Crystal & Space group & System & Method & Remark & Result \\
\hline
stepwise complex formation equilibrium [SbF$_{3}$(H$_{2}$O)$_{2}$] + F⁻ ⇌ [SbF$_{4}$(H$_{2}$O)]⁻ + H$_{2}$O in aqueous medium & - & - & ωB97M-V/SMD//B3LYP-D4 with no outer waters & this method missed its lab check; the method's mean absolute error on like measurements is 8.1 log units & log10 of the binding constant at 25 °C 13.3; standard Gibbs energy of reaction at 25 °C -76.1 kJ/mol \\
S adsorbed on clean Cu(111), coverage 1.5 nm⁻² & - & reaction H2S(g) → S(surface) + H2(g), in-plane supercell area: 0.66 nm2 & r2SCAN+rVV10 & this method missed its lab check & mean reaction energy (from zero up to this coverage) -1.47 eV \\
wurtzite GaN & P6$_{3}$mc & boron substitutional on gallium (BGa), charge +1, spin 1/2, about C3v symmetry, nucleus: B with 3 N at 1.53 Å, part of the defect, 2.75 Å from the atom with the most spin & r2SCAN on HSE06 geometries & - & quadrupole coupling eQVzz/h of ¹¹B 3.64 MHz; net spin on the atom (in its Voronoi cell) -0.004 electrons \\
one H substituting for O in amorphous In-Ga-Zn oxide (In:Ga:Zn = 2:3:1) & - & charge state +1, H bonded to Ga (1.61 Å) and In (2.19 Å), closest O 2.49 Å away from H & r²SCAN & a learned potential made the glass; this method's wavenumbers just missed their lab check & highest harmonic wavenumber of H 1661 cm-1; Bader charge of H -0.42 e \\
anatase TiO2 & I41/amd & N on O's site, charge 0, spin 1/2, about C2v symmetry, nucleus: O with 3 Ti at 1.92 to 1.99 Å, 3.12 Å from the atom with the most spin, mean of 2 alike & r2SCAN on HSE06 geometries & this charge is never the stable one; in a test radical the isotropic part was over 25% off the all-electron value & isotropic ¹⁷O hyperfine coupling a -1.89 MHz; axial ¹⁷O hyperfine coupling b (A∥ = a + 2b) -1.75 MHz \\
bare Ru(0001) & - & reaction Ru(cymene)(chd) → C16H21Ru* + H* (by C-H scission; Ru(cymene)(chd) = (1,3-cyclohexadiene)(p-cymene)ruthenium) at a full inhibitor layer of butanethiol (bound by BuSH → C4H9S* + ½ H2; 5.7 per nm²), less one molecule per cell,, 1.57 nm² cell, gas at 10 Pa & transition-state theory on rev-vdW-DF2//r2SCAN+rVV10 & not checked against measurements; an unconfirmed saddle; with estimated vibrations & Arrhenius activation energy of the reaction from the adsorbed state (250 °C) 1.19 eV; log10 of the rate constant of the reaction from the adsorbed state in s⁻¹ (250 °C) 0.8; log10 of the reverse rate constant in s⁻¹ (250 °C) 9.0; log10 of the reaction probability per collision (250 °C) -12.3 \\
cubic Si & Fd-3m & S substituting for Si at an extrinsic stacking fault (ESF) on (111), charge state 0, relative to its bulk site & HSE06 on r2SCAN geometries (VASP) & not checked against measurements & site energy (1.2 Å from the fault's middle, in cubic stacking) -0.105 eV; site energy (2.0 Å from the fault's middle, in hexagonal stacking) 0.041 eV; site energy (5.1 Å from the fault's middle, in cubic stacking) -0.123 eV \\
the aqueous cleavage of the As-O bond of As(OH)2-OAs(OH)2 (a cluster model of the native oxide of a III-V compound of As) by H2O2 (keeping its O-O bond) & - & 3 further explicit waters, etchant at 1 mol/L, direct path with no adduct & LC-ωPBE-D3(BJ)/SMD//B3LYP-D4 & this method missed its lab check & Gibbs energy of the reactant complex relative to the separated reactants (25 °C) 20.5 kJ/mol; Gibbs energy of the transition state relative to the separated reactants (As-O forms, As-O breaks and H transfer, 25 °C) 89.3 kJ/mol; Gibbs energy of the product complex relative to the separated reactants (25 °C) 29.5 kJ/mol \\
gas-phase ligand-exchange intermediate (reactants MoI$_{4}$ + BH$_{3}$, products MoHI$_{3}$ + BH$_{2}$I) & - & multiplicity = 3, bonds present: both old and new & ωB97X-V & - & Mo-B distance (additional bond between the two reactants) 2.23 Å; Mo-B Mayer bond order (additional bond between the two reactants) 0.51; Mo-H distance (additional bond between the two reactants) 1.92 Å; Mo-H Mayer bond order (additional bond between the two reactants) 0.28; total Hirshfeld charge on the first reactant's atoms 0.11 e; net spin population on the first reactant's atoms 1.97 \\
fcc Ir(111) with a thin SiOCH capping layer generated by melt-quench & - & layer with 55 atoms nm⁻², mean of 2 structures, cell cross-section 102 Å² & PBEsol + Boltzmann transport & the same calculation in r2SCAN missed its lab check; a learned potential made the layer & diffuseness 1 - p of electron scattering (share of drift momentum lost, 0 if specular) 0.802; added resistivity times thickness per surface of a thick film 4.71 μΩ cm nm \\
dissociation of SiHFI$_{2}$ into SiHFI and I in the gas phase & - & - & r2SCAN-D4//ωB97X-D3(BJ) & not checked against measurements & bond dissociation energy at 0 K 3.06 eV \\
wurtzite AlN with Li replacing Al at the 180° domain wall on (11-20) & - & defect in the -2 charge state, armchair inversion domain wall, 1 defect/107 Å² of wall & r2SCAN+rVV10 & - & shortest bond of Li (at its best place at the wall) 1.95 Å; Bader charge of Li (at its best place at the wall) 0.87 e; shortest bond of Li (in its preferred domain) 2.02 Å; Bader charge of Li (in its preferred domain) 0.87 e \\